Compound, System, Method, Remark, C_Q(⁷¹Ga) [MHz], Quadrupolar asymmetry parameter ηQ
non-crystalline InGaZnO4 formed by cooling at 270 kelvin per picosecond, "Ga atom (bonded to 5 O; 3.80 Å from the defect) at an O vacancy (charge +2; the missing O was bonded to 1 In and 2 Ga; nearest metals Ga at 2.1 Å, In at 2.2 Å, Ga at 2.4 Å, Zn at 3.0 Å and Ga at 3.0 Å)", DFT-r2SCAN, such values missed their lab check; a learned potential made the glass; includes a lasting rearrangement of the glass, -19.5, 0.87